Crystal  Space group  Case  Method  Remark  Result
In2Al2S5O  C2  (100) surface, 9.1 Å film  DFT-r2SCAN  -  IP 5.79 eV
rhombohedral Cu1 Ga1 Ge2 O6  R3  Sb on the Ge site (SbGe) (site 1 of 2), 1 in 8  DFT (LDA)  -  N(E) within ~0.4 eV of E_F 0.133 states/eV per atom
Li4ZrTiO6  C2  -  PBE+U  doubtful: it includes the strain energy of another functional's geometry  mixing energy relative to Li₂ZrO₃ and Li₂TiO₃ in the C2/c structure 4.119 meV/atom
orthorhombic Ge2 Ir1 Pt1  Pmn2₁  (100) surface, 9.1 Å film  DFT-PBE  -  N(E) within ~0.2 eV of E_F 0.490 states/eV per atom